[DFT (PBE)] SrZrPt2Ga2 in Imm2, at 0.5 GPa: a-axis length = 4.122 angstrom, length of lattice vector b = 8.286 angstrom, lattice constant c = 7.249 angstrom, D_calc = 9.502 g/cm^3, average nearest-neighbour interatomic distance = 2.703 angstrom
[DFT (PBEsol)] Cu₂NiSnS₄ in No. 82, biaxially strained by -2.25% in the (001) plane: a-axis length = 5.136 angstrom, lattice constant c = 10.99 angstrom, D_calc = 4.956 g/cm^3, average nearest-neighbour interatomic distance = 2.227 angstrom, d_min(Cu–first shell) = 2.250 angstrom, d_max from Cu to its first coordination shell = 2.253 angstrom
[PBE+U] GdFe₆Ga₂Al₄ in No. 71: a-axis length = 4.974 angstrom, length of lattice vector b = 8.543 angstrom, lattice constant c = 8.692 angstrom
[r2SCAN meta-GGA] AlGaAsP in No. 25, biaxially strained by -2.4% in the (010) plane: a-axis length = 3.841 angstrom, length of lattice vector b = 3.994 angstrom, lattice constant c = 10.87 angstrom, D_calc = 4.035 g/cm^3, average nearest-neighbour interatomic distance = 2.368 angstrom, d_min(As–first shell) = 2.402 angstrom
[PBE+D3(BJ)] O1-NiO₂ in No. 164, biaxially strained by -1.5% in the (0001) plane: a-axis length = 2.776 angstrom, D_calc = 5.070 g/cm^3, average nearest-neighbour interatomic distance = 1.869 angstrom, d_min(O–first shell) = 1.869 angstrom, d_max from O to its first coordination shell = 1.869 angstrom, perpendicular strain ε⊥ along the (0001) normal = 1.296 %
[PBE+U] Mg₃Mn₂O₇ in No. 36: a-axis length = 17.70 angstrom, length of lattice vector b = 5.052 angstrom, lattice constant c = 5.265 angstrom
[DFT-LDA] HfZr₄CN₄ in No. 166: a-axis length = 3.212 angstrom, lattice constant c = 39.35 angstrom, D_calc = 8.664 g/cm^3, average nearest-neighbour interatomic distance = 2.257 angstrom, d_min(Zr–first shell) = 2.258 angstrom, d_max from Zr to its first coordination shell = 2.300 angstrom
[DFT (PBEsol)] CdMnCl₄, two-dimensional structure: a-axis length = 3.715 angstrom, length of lattice vector b = 6.466 angstrom, average nearest-neighbour interatomic distance = 2.537 angstrom, z_max − z_min of the atomic positions = 2.845 angstrom, d_min(Mn–first shell) = 2.519 angstrom, d_max from Mn to its first coordination shell = 2.529 angstrom